DFT results

Within r2SCAN+rVV10, a surface Si atom (bonded to 3 Ge, and to W of the adsorbate; 0.1 Å below the adsorbate-free surface's top heavy atom) beside the adsorbed product of the step Si-H* + WF6 → Si-WF5* + HF on Si0.5Ge0.5(100)-(2×1):H with one H per dimer atom (adsorbed at an areal density of 0.82/nm²) (remark: one random arrangement of the alloy; the product may have lower forms) is found to have a minimum Si–Ge bond length of 2.38 Å, a longest Si-Ge bond distance of 2.44 Å and a Si–W bond length to the adsorbate of 2.55 Å.